Calculated properties

C9H8ClNO3 (P-1, triclinic) by r2SCAN+D3(BJ) (remark: doubtful) -> harmonic average of the effective mass of holes over crystal directions 4.224 m_e